First-principles data

crystal & symmetry & system & functional & mean distance between the nickel site and the 6 closest atoms [angstrom] \\
\hline
NiRh2Se6 & C2/m & - & GGA-PBEsol & 2.414 \\
Ni2FeS4 & Fd-3m & using the FeCr2S4 cell parameters & GGA-PBEsol & 2.345 \\
NiV2S6 & C2/m & - & r2SCAN+D3(BJ) & 2.249 \\
Bi3Ni2MnS6 & C2/m & - & GGA-PBEsol & 2.285 \\
BiNi2SbAs2 & P21 & - & r²SCAN & 2.519 \\